* Ru(acac)2(CO)2 adsorbed on Al/Ru-terminated RuAl(110), acac: acetylacetonate: rev-vdW-DF2 (remark: this method missed its lab check on binding energies) adsorption Gibbs free energy ΔG_ads(T, p) at T = 200 °C and p = 10 Pa, harmonic approximation -1.44 eV, adsorption Gibbs free energy ΔG_ads(T, p) at T = 300 °C and p = 10 Pa, harmonic approximation -1.06 eV, adsorption Gibbs free energy ΔG_ads(T, p) at T = 400 °C and p = 10 Pa, harmonic approximation -0.69 eV
* PF₃/NiAl(100) (Al-terminated): optB88-vdW//rev-vdW-DF2 (remark: the same calculation in rev-vdW-DF2 missed its lab check on binding energies) adsorption Gibbs free energy ΔG_ads(T, p) at T = 200 °C and p = 10 Pa, harmonic approximation -1.21 eV, adsorption Gibbs free energy ΔG_ads(T, p) at T = 300 °C and p = 10 Pa, harmonic approximation -0.97 eV, adsorption Gibbs free energy ΔG_ads(T, p) at T = 400 °C and p = 10 Pa, harmonic approximation -0.73 eV